Simulation summary

Pb2MnO4 in P-421c was studied in PBE0 (remark: in its own antiferromagnetic order), where its magnetic moment equals 0.00 Bohr magnetons per atom. CeSn3 in Pm-3m was studied in DFT-PBE (remark: in its own antiferromagnetic order), where its magnetic moment equals 0.00 Bohr magnetons per atom. Within B3LYP, Eu in Im-3m (remark: in its own antiferromagnetic order) is found to have a magnetic moment of 0.00 Bohr magnetons per atom. Within DFT-PBEsol, T′-phase Nd2CuO4 (remark: 4f moments left out) is found to have a magnetic moment of 0.00 Bohr magnetons per atom.